First-principles data

Formula & Symmetry & Method & B (hydrostatic compression) [GPa] \\
\hline
C$_2$In$_2$Mg & P$\bar{3}$m1, no. 164 & r²SCAN, under hydrostatic pressure & 90.5 \\